Simulation summary

formula	space group	functional	remark	result
Cu6F42HfMnSb6	P-1	DFT-HSE06	-	calculated band gap 0.00 eV
ScW2N4	Pnnm	DFT-r2SCAN	-	net moment 0.00 μB per atom
MgO6Pa2	P-31m	DFT-HSE06	-	volume 14.3 Å³ per atom
S2SeZn3	I-4m2	QSGW with the vertex	-	band gap by QSGW with the vertex 3.40 eV; least direct gap by QSGW with the vertex 3.40 eV
Ga8Pd3Tb3(001) slab	Immm	DFT-r2SCAN	on (001), nearest to Ga	energy of H2's fragments side by side in r2SCAN -0.66 eV
Ni4O16VW3	P2	DFT-r2SCAN	-	density 7.39 g/cm³; energy above competing phases 30 meV/atom; cohesive energy 5.80 eV/atom; states at Fermi level 0.25 per eV per atom
As2BaN4	I422	DFT-HSE06	-	net moment 0.00 μB per atom
As2BeGa2Te2Zn	P2	DFT-r2SCAN	-	net moment 0.00 μB per atom